DFT results

When a Cu interstitial adjacent to Si on the Hf site in monoclinic HfO₂ (charge 0, spin 1/2, about C1 symmetry, nucleus: O with 3 Hf at 2.04 to 2.21 Å and 1 Cu at 2.22 Å, 2.22 Å from the atom with the most spin) is calculated with HSE06, the a_iso(¹⁷O) is -28.8 MHz, the ¹⁷O anisotropic HFCC A_aniso (A∥ = A_iso + 2A_aniso) is -4.22 MHz, the ¹⁷O NQCC is -0.50 MHz, the quadrupolar asymmetry parameter ηQ is 0.64, the ∫(ρ↑ − ρ↓) dV over the atom's Voronoi cell is 0.030 electrons and the site-projected net spin of s character (PAW sphere) is 0.003 electrons.
When Zn on Mg's site in MgO (Fm-3m) (charge +1, spin 1/2, about D2h symmetry, nucleus: O with 1 Zn at 2.02 Å and 5 Mg at 2.13 to 2.23 Å, with the most spin, mean of 2 alike) is calculated with HSE06, the a_iso(¹⁷O) is -26.0 MHz, the ¹⁷O anisotropic HFCC A_aniso (A∥ = A_iso + 2A_aniso) is -38.7 MHz, the ¹⁷O NQCC is -6.51 MHz, the quadrupolar asymmetry parameter ηQ is 0.01, the ∫(ρ↑ − ρ↓) dV over the atom's Voronoi cell is 0.238 electrons and the site-projected net spin of s character (PAW sphere) is 0.005 electrons.
When Fe on Ga's site next to Mg on Ga's site in beta-Ga2O3 (C2/m) (charge 0, spin 2, on the Ga site with 6 O at a mean 2.00 Å and the Ga site with 6 O at a mean 2.00 Å, about C1 symmetry, nucleus: O with 1 Fe at 1.79 Å, 1 Ga at 1.88 Å and 1 Mg at 2.13 Å, 1.79 Å from the atom with the most spin) is calculated with r2SCAN on HSE06 geometries (remark: in a test radical the isotropic part was over 25% off the all-electron value), the a_iso(¹⁷O) is -9.59 MHz and the ¹⁷O anisotropic HFCC A_aniso (A∥ = A_iso + 2A_aniso) is 5.15 MHz.
When Al on Hf's site next to Ga on Hf's site in HfZrO4 (Pc) (polar orthorhombic phase, Hf and Zr in alternate (001) planes, charge -1, spin 1/2, about C1 symmetry, nucleus: O with 1 Ga at 1.90 Å, 1 Zr at 2.16 Å and 1 Hf at 2.22 Å, 2.91 Å from the atom with the most spin) is calculated with HSE06 (remark: this charge is never the stable one), the a_iso(¹⁷O) is -4.77 MHz, the ¹⁷O anisotropic HFCC A_aniso (A∥ = A_iso + 2A_aniso) is -4.21 MHz, the ¹⁷O NQCC is -4.06 MHz, the quadrupolar asymmetry parameter ηQ is 0.69, the ∫(ρ↑ − ρ↓) dV over the atom's Voronoi cell is 0.022 electrons and the site-projected net spin of s character (PAW sphere) is 0.001 electrons.
We ran PBEsol on HSE06 geometries on a H interstitial adjacent to Hf on the Al site in theta-Al₂O₃ (C2/m, No. 12) (charge -1, spin 1/2, on the Al site with 6 O at a mean 1.93 Å, about Cs symmetry, nucleus: O with 3 Al at 1.77 to 1.82 Å, 3.48 Å from the atom with the most spin) and found that its a_iso(¹⁷O) is -71.8 MHz, its ¹⁷O anisotropic HFCC A_aniso (A∥ = A_iso + 2A_aniso) is -7.66 MHz, its ¹⁷O NQCC is 3.25 MHz and its ∫(ρ↑ − ρ↓) dV over the atom's Voronoi cell is 0.056 electrons.
When Sr on the Zr site adjacent to N on the O site in baddeleyite (ZrO₂) (charge +2, spin 1/2, on the O site with 3 Zr at a mean 2.09 Å, about C1 symmetry, nucleus: O with 1 N at 1.36 Å and 3 Zr at 2.26 to 2.42 Å, 1.36 Å from the atom with the most spin) is calculated with HSE06, the a_iso(¹⁷O) is -13.6 MHz, the ¹⁷O anisotropic HFCC A_aniso (A∥ = A_iso + 2A_aniso) is -22.2 MHz, the ¹⁷O NQCC is -12.3 MHz, the quadrupolar asymmetry parameter ηQ is 0.39, the ∫(ρ↑ − ρ↓) dV over the atom's Voronoi cell is 0.114 electrons and the site-projected net spin of s character (PAW sphere) is 0.002 electrons.
We ran r2SCAN on HSE06 geometries on Ru on Ti's site in rutile TiO2 (P42/mnm) (charge +1, spin 3/2, about D2h symmetry, nucleus: O with 3 Ti at 1.94 to 1.99 Å, 4.57 Å from the atom with the most spin, mean of 8 alike) (remark: in a test radical the isotropic part was over 25% off the all-electron value) and found that its a_iso(¹⁷O) is -0.20 MHz and its ¹⁷O anisotropic HFCC A_aniso (A∥ = A_iso + 2A_aniso) is -0.30 MHz.
When Y on the Ge site adjacent to N on the O site in quartz-type GeO₂ (charge 0, spin 1, about C1 symmetry, nucleus: O with 2 Ge at 1.75 Å, 3.17 Å from the atom with the most spin) is calculated with PBEsol on HSE06 geometries, the a_iso(¹⁷O) is -3.43 MHz, the ¹⁷O anisotropic HFCC A_aniso (A∥ = A_iso + 2A_aniso) is -1.09 MHz, the ¹⁷O NQCC is -7.23 MHz and the ∫(ρ↑ − ρ↓) dV over the atom's Voronoi cell is 0.014 electrons.
We ran DD-PBE0 on HSE06 geometries on an In vacancy defect adjacent to Zr on the In site in bixbyite In₂O₃ (Ia3̄, No. 206) (charge -1, spin 1/2, on the In site with 6 O at a mean 2.18 Å and the In site with 6 O at a mean 2.19 Å, about C1 symmetry, nucleus: O with 4 In at 2.14 to 2.27 Å, 2.67 Å from the atom with the most spin) (remark: this charge is never the stable one) and found that its a_iso(¹⁷O) is -3.56 MHz, its ¹⁷O anisotropic HFCC A_aniso (A∥ = A_iso + 2A_aniso) is -7.61 MHz, its ¹⁷O NQCC is 1.66 MHz and its ∫(ρ↑ − ρ↓) dV over the atom's Voronoi cell is 0.039 electrons.
We ran PBEsol on HSE06 geometries on La on Zr's site next to a vacancy of O in ZrSiO4 (I41/amd) (charge 0, spin 1/2, about Cs symmetry, nucleus: O with 1 Si at 1.61 Å and 2 Zr at 2.15 to 2.31 Å, 1.61 Å from the atom with the most spin, mean of 2 alike) (remark: this charge is never the stable one) and found that its a_iso(¹⁷O) is -28.3 MHz, its ¹⁷O anisotropic HFCC A_aniso (A∥ = A_iso + 2A_aniso) is -9.54 MHz, its ¹⁷O NQCC is -2.77 MHz and its ∫(ρ↑ − ρ↓) dV over the atom's Voronoi cell is 0.059 electrons.
We ran PBEsol on HSE06 geometries on Si on the Y site adjacent to Al on the Y site in cubic Y₂O₃ (Ia3̄, No. 206) (charge 0, spin 1/2, on the Y site with 6 O at a mean 2.28 Å and the Y site with 6 O at a mean 2.28 Å, about C1 symmetry, nucleus: O with 4 Y at 2.22 to 2.30 Å, 4.18 Å from the atom with the most spin) (remark: this charge is never the stable one) and found that its a_iso(¹⁷O) is -13.1 MHz, its ¹⁷O anisotropic HFCC A_aniso (A∥ = A_iso + 2A_aniso) is -2.08 MHz and its ∫(ρ↑ − ρ↓) dV over the atom's Voronoi cell is 0.052 electrons.
We ran DD-PBE0 on HSE06 geometries on F on O's site next to S on O's site in α-quartz SiO2 (P3221) (charge 0, spin 1/2, about C1 symmetry, nucleus: O with 2 Si at 1.60 to 1.61 Å, 2.97 Å from the atom with the most spin) (remark: this charge is never the stable one) and found that its a_iso(¹⁷O) is -55.5 MHz, its ¹⁷O anisotropic HFCC A_aniso (A∥ = A_iso + 2A_aniso) is -6.92 MHz, its ¹⁷O NQCC is -5.85 MHz and its ∫(ρ↑ − ρ↓) dV over the atom's Voronoi cell is 0.082 electrons.